{"compound": "rutile stannic oxide", "space_group": "P42/mnm", "method": "HSE06 with independent particles, at long wavelengths", "HSE06 independent-particle birefringence in the long-wavelength limit": 0.080, "long-wavelength refractive index (HSE06-IPA)": 1.91, "measured": "size of the birefringence 0.1 (cassiterite, single crystal, at 589 nm, natural mineral), refractive index 2.006 (rutile)"}